Calculated properties

Crystal & System & Functional & Remark & C 1s BE (vs. E_vac of the adsorbate-free surface, one-point calibration to experiment) [eV] \\
\hline
a-SiO2 (4.1 OH/nm²) & C atom (in C4H11O2Si; bonded to 2 H, C and Si) of the adsorbed product of the step O-Si(nPr)(OMe)2* + H2O → O-Si(nPr)(OH)(OMe)* + MeOH (earlier: Si(nPr)(OMe)3 binds at O-H and loses OMe as MeOH), adsorption density 0.69 nm⁻² & HSE06 ΔSCF on r2SCAN+rVV10 geometries & its lab check passed, but had no case like this; one small patch, and a learned potential made the glass; the surface is metastable, as it has a lower form; the product may have lower forms & 289.69 \\